{"compound": "ordered Ta₀.₅Nb₀.₅MnNi₂", "space_group": "P4/nmm, #129", "system": "2/2 superlattice", "method": "PBEsol", "net magnetization [μB/atom]": 0.5}